{"formula": "Mn2GeI6", "sg": "P-31m", "xc": "r²SCAN+U+rVV10", "absolute value of the spin moment μS at the Mn site (SOC included) [Bohr magnetons]": 4.62}
{"formula": "CsCdUBr6", "sg": "P312", "xc": "r²SCAN+U", "absolute value of the spin moment μS at the U site (SOC included) [Bohr magnetons]": 2.68, "total spin magnetization with SOC [μB per formula unit]": 2.90}
{"formula": "Ir2MnGa", "sg": "P4/mmm", "xc": "r2SCAN", "absolute value of the spin moment μS at the Mn site (SOC included) [Bohr magnetons]": 3.83}
{"formula": "CsNa2WBr8", "sg": "P-1", "xc": "r²SCAN+U+rVV10", "absolute value of the spin moment μS at the W site (SOC included) [Bohr magnetons]": 0.76, "total spin magnetization with SOC [μB per formula unit]": 0.97}